{"compound": "TiTa3C2As2", "space_group": "P3m1", "method": "DFT-r2SCAN", "mean imaginary part of the interband dielectric function from 800 to 2500 nm": 28}
{"compound": "LuFe2", "space_group": "P63/mmc", "method": "DFT-r2SCAN", "mean imaginary part of the interband dielectric function from 800 to 2500 nm": 38}
{"compound": "Ti3MnRu2", "space_group": "P4/mmm", "method": "DFT-r2SCAN", "mean imaginary part of the interband dielectric function from 800 to 2500 nm": 39}
{"compound": "Sr3Pd3Sb", "space_group": "Cmcm", "method": "DFT-r2SCAN", "mean imaginary part of the interband dielectric function from 800 to 2500 nm": 23}
{"compound": "Ba2RhPtGa6", "space_group": "R-3m", "method": "DFT-r2SCAN", "mean imaginary part of the interband dielectric function from 800 to 2500 nm": 34}
{"compound": "Sc4Ir2Ag", "space_group": "R-3m", "method": "DFT-r2SCAN", "mean imaginary part of the interband dielectric function from 800 to 2500 nm": 22}
{"compound": "Ti5Fe4In", "space_group": "P4/mmm", "method": "DFT-r2SCAN", "mean imaginary part of the interband dielectric function from 800 to 2500 nm": 32}
{"compound": "Sr5Rh14B10", "space_group": "Fmmm", "method": "DFT-r2SCAN", "mean imaginary part of the interband dielectric function from 800 to 2500 nm": 32}
{"compound": "Ba2CaIn2Bi4", "space_group": "C2/m", "method": "r²SCAN+rVV10", "mean imaginary part of the interband dielectric function from 800 to 2500 nm": 8.6}
{"compound": "Y3MgRhIr2Sn2", "space_group": "Amm2", "method": "DFT-r2SCAN", "mean imaginary part of the interband dielectric function from 800 to 2500 nm": 39}
{"compound": "ScAgAl2", "space_group": "P4/mmm", "method": "DFT-r2SCAN", "mean imaginary part of the interband dielectric function from 800 to 2500 nm": 29}
{"compound": "MgPd2", "space_group": "C2/m", "method": "DFT-r2SCAN", "mean imaginary part of the interband dielectric function from 800 to 2500 nm": 29}
{"compound": "La2IrCu2", "space_group": "C2/m", "method": "DFT-r2SCAN", "mean imaginary part of the interband dielectric function from 800 to 2500 nm": 35}
{"compound": "Pd4Au2Zn3", "space_group": "C2/m", "method": "DFT-r2SCAN", "mean imaginary part of the interband dielectric function from 800 to 2500 nm": 24}
{"compound": "BeZrTe", "space_group": "Cmmm", "method": "r²SCAN+rVV10", "mean imaginary part of the interband dielectric function from 800 to 2500 nm": 8.5}
{"compound": "ordered Mg0.2Zn0.8Ag", "space_group": "P4/mmm", "method": "DFT-r2SCAN", "mean imaginary part of the interband dielectric function from 800 to 2500 nm": 9.8}